Computed values

At the DFT (r2SCAN) level, the hydrogen interstitial (H_i) in the vicinity of the bixbyite In₂O₃(001)–amorphous Al₂O₃ interface (at a depth of 1.3 Å inside bixbyite In₂O₃ measured from interface 2, with 1 O bond(s) in the +1 charge state and 1 In bond(s) in the -1 charge state) (remark: one site in one model; shallow levels aren't counted) shows a stable net charge for EF anywhere between Ev and Ec of bixbyite In₂O₃ of 1 e.